{"formula": "Ba6La2Ga4O15", "sg": "Cc, No. 9", "xc": "DD-RSH-CAM with spin-orbit coupling", "calculated band gap [eV]": 6.5}
{"formula": "ordered Mg0.75Zn0.25Se", "sg": "Pmn21, No. 31", "xc": "r2SCAN", "bulk modulus [GPa]": 53}
{"formula": "Cu3Au-type HfIr3", "case": "(110) surface plane", "xc": "r2SCAN", "work function [eV]": 4.5}
{"formula": "NaBi5Nb4O18", "sg": "Cm, No. 8", "xc": "r²SCAN+rVV10", "formation energy [eV per atom]": -2.3}